DFT results

GGA-PBEsol gives orthorhombic In2Mn3Si (Cmmm) a lowest q = 0 optical phonon frequency ν_opt (minus sign if imaginary) of 80.19 cm⁻¹.